Computed values

Al(acac)I2 adsorbed on Al/Sc-terminated Al3Sc(111), acac: acetylacetonate by detailed balance with unit sticking on r²SCAN+rVV10//rev-vdW-DF2 (remark: the same calculation in rev-vdW-DF2 missed its lab check on binding energies) -> log10(k_d/s⁻¹) for desorption at 200 °C -4.7, log10(k_d/s⁻¹) for desorption at 300 °C -0.5, log10(k_d/s⁻¹) for desorption at 400 °C 2.4
Al(CH3)2Br adsorbed on Mo(321) by detailed balance with unit sticking on RPBE//rev-vdW-DF2 (remark: the same calculation in rev-vdW-DF2 missed its lab check on binding energies; some starts fell apart, so it may be short-lived) -> log10(k_d/s⁻¹) for desorption at 200 °C 2.7, log10(k_d/s⁻¹) for desorption at 300 °C 5.4, log10(k_d/s⁻¹) for desorption at 400 °C 7.3
C2H2(ads) on TiSi2(021) (C49 structure, Si termination, a < c < b) by detailed balance with unit sticking on optB88-vdW//rev-vdW-DF2 (remark: the same calculation in rev-vdW-DF2 missed its lab check on binding energies) -> log10(k_d/s⁻¹) for desorption at 200 °C -6.9, log10(k_d/s⁻¹) for desorption at 300 °C -2.7, log10(k_d/s⁻¹) for desorption at 400 °C 0.2
CH2CHCCH adsorbed on the Ru(10-15) surface by detailed balance with unit sticking on RPBE//rev-vdW-DF2 (remark: the same calculation in rev-vdW-DF2 missed its lab check on binding energies) -> log10(k_d/s⁻¹) for desorption at 200 °C -10.7, log10(k_d/s⁻¹) for desorption at 300 °C -5.6, log10(k_d/s⁻¹) for desorption at 400 °C -1.9
Hhfac adsorbed on Ir(211), Hhfac: hexafluoroacetylacetone (enol) by detailed balance with unit sticking on RPBE//rev-vdW-DF2 (remark: the same calculation in rev-vdW-DF2 missed its lab check on binding energies) -> log10(k_d/s⁻¹) for desorption at 200 °C 11.4, log10(k_d/s⁻¹) for desorption at 300 °C 12.7, log10(k_d/s⁻¹) for desorption at 400 °C 13.6
SiH2(CH3)2 adsorbed on the Cu(111) surface by detailed balance with unit sticking on rev-vdW-DF2 (remark: this method missed its lab check on binding energies) -> log10(k_d/s⁻¹) for desorption at 200 °C 10.8, log10(k_d/s⁻¹) for desorption at 300 °C 11.6, log10(k_d/s⁻¹) for desorption at 400 °C 12.2
CH3C(CH2)CH3 on Al-terminated γ-TiAl(110) by detailed balance with unit sticking on r²SCAN+rVV10//rev-vdW-DF2 (remark: the same calculation in rev-vdW-DF2 missed its lab check on binding energies; the slab's lower magnetic state isn't used) -> log10(k_d/s⁻¹) for desorption at 200 °C 10.4, log10(k_d/s⁻¹) for desorption at 300 °C 11.3, log10(k_d/s⁻¹) for desorption at 400 °C 11.9
WOF3 adsorbed on the W(110) surface by detailed balance with unit sticking on RPBE//rev-vdW-DF2 (remark: the same calculation in rev-vdW-DF2 missed its lab check on binding energies) -> log10(k_d/s⁻¹) for desorption at 200 °C -15.1, log10(k_d/s⁻¹) for desorption at 300 °C -9.2, log10(k_d/s⁻¹) for desorption at 400 °C -5.0
AlHCl2 adsorbed on Ni(111) by detailed balance with unit sticking on r²SCAN+rVV10//rev-vdW-DF2 (remark: the same calculation in rev-vdW-DF2 missed its lab check on binding energies; some starts fell apart, so it may be short-lived) -> log10(k_d/s⁻¹) for desorption at 200 °C -5.6, log10(k_d/s⁻¹) for desorption at 300 °C -1.8, log10(k_d/s⁻¹) for desorption at 400 °C 0.8
SiF3N(CH3)2(ads) on TaSi2(10-12) with Si termination by detailed balance with unit sticking on r²SCAN+rVV10//rev-vdW-DF2 (remark: the same calculation in rev-vdW-DF2 missed its lab check on binding energies) -> log10(k_d/s⁻¹) for desorption at 200 °C 11.3, log10(k_d/s⁻¹) for desorption at 300 °C 12.3, log10(k_d/s⁻¹) for desorption at 400 °C 12.9
SiF3N(CH3)2 adsorbed on Si-terminated Mo3Si(110) by detailed balance with unit sticking on r²SCAN+rVV10//rev-vdW-DF2 (remark: the same calculation in rev-vdW-DF2 missed its lab check on binding energies) -> log10(k_d/s⁻¹) for desorption at 200 °C 10.6, log10(k_d/s⁻¹) for desorption at 300 °C 11.7, log10(k_d/s⁻¹) for desorption at 400 °C 12.4
AlCl3 adsorbed on Al/Ni-terminated NiAl(110) by detailed balance with unit sticking on rev-vdW-DF2 (remark: this method missed its lab check on binding energies) -> log10(k_d/s⁻¹) for desorption at 200 °C -0.9, log10(k_d/s⁻¹) for desorption at 300 °C 2.0, log10(k_d/s⁻¹) for desorption at 400 °C 4.1
Si-terminated IrSi(011) slab (axes b < a < c) carrying adsorbed CH2CHCCH by detailed balance with unit sticking on rev-vdW-DF2 (remark: this method missed its lab check on binding energies) -> log10(k_d/s⁻¹) for desorption at 200 °C -9.9, log10(k_d/s⁻¹) for desorption at 300 °C -4.7, log10(k_d/s⁻¹) for desorption at 400 °C -1.1
cyclo[C(CH2CH3)CH2CH2CH2CH] adsorbed on Ru/Si-terminated CsCl-type RuSi(110) by detailed balance with unit sticking on optB88-vdW//rev-vdW-DF2 (remark: the same calculation in rev-vdW-DF2 missed its lab check on binding energies) -> log10(k_d/s⁻¹) for desorption at 200 °C 8.9, log10(k_d/s⁻¹) for desorption at 300 °C 10.4, log10(k_d/s⁻¹) for desorption at 400 °C 11.5
SiH3N(C(CH3)(NCH(CH3)2))(CH(CH3)2) adsorbed on Ni-terminated δ-Ni2Si(100) (axes b < a < c) by detailed balance with unit sticking on rev-vdW-DF2 (remark: this method missed its lab check on binding energies) -> log10(k_d/s⁻¹) for desorption at 200 °C -9.3, log10(k_d/s⁻¹) for desorption at 300 °C -4.2, log10(k_d/s⁻¹) for desorption at 400 °C -0.6
cyclo[C(CH2)CHCHCHCH] adsorbate on the Si-terminated PtSi(011) facet (axes b < a < c) by detailed balance with unit sticking on optB88-vdW//rev-vdW-DF2 (remark: the same calculation in rev-vdW-DF2 missed its lab check on binding energies) -> log10(k_d/s⁻¹) for desorption at 200 °C -10.3, log10(k_d/s⁻¹) for desorption at 300 °C -5.3, log10(k_d/s⁻¹) for desorption at 400 °C -1.8